Computed values

At the optB86b-vdW level, a substitutional Ta impurity at the Cu site (Ta_Cu) in L12 PtCu3 (substituted fraction x = 1/24) shows a N(E) within ~0.4 eV of E_F of 0.325 states/eV per atom.
According to WC, a neutral missing In atom (v_In) (site 2 of 2) in Ag15In4Sb (P4/mmm) (40-atom supercell) has a N(E) within ~0.4 eV of E_F of 0.297 states/eV per atom.
At the BEEF-vdW level, a neutral interstitial C atom (C_i) in Ni3Zn4 (P63/m) (28-atom supercell) shows a N(E) within ~0.4 eV of E_F of 0.470 states/eV per atom.
At the DFT (PBEsol) level, a substitutional Pd impurity at the Ir site (Pd_Ir) (site 3 of 4) in Hf2ZrIr9 (P4/mmm) (11.1% Pd-doped) shows a N(E) within ~0.4 eV of E_F of 0.691 states/eV per atom.
At the WC level, Mg3Y3PtCuZn (P3) shows a N(E) within ~0.4 eV of E_F of 0.786 states/eV per atom.
At the r2SCAN meta-GGA level, a neutral Lu-on-Fe antisite (Lu_Fe) (12-fold site) in LuFe4B (P6/mmm) (36-atom supercell) shows a N(E) within ~0.4 eV of E_F of 0.519 states/eV per atom, a spin polarization near the Fermi level of -28.20 %, a total spin moment per cell of 47.59 Bohr magnetons and a largest on-site spin moment of 2.766 Bohr magnetons.
At the r2SCAN meta-GGA level, Nb2Mo3Si10 (Fmmm) shows a N(E) within ~0.4 eV of E_F of 0.228 states/eV per atom.
According to r2SCAN meta-GGA, a neutral Ga-on-Fe antisite in Mn6FeGaN2 (Fm-3m) (40-atom cell) has a N(E) within ~0.4 eV of E_F of 0.451 states/eV per atom, a spin polarization near the Fermi level of -32.38 %, a total spin moment per cell of 87.26 Bohr magnetons and a largest on-site spin moment of 3.152 Bohr magnetons.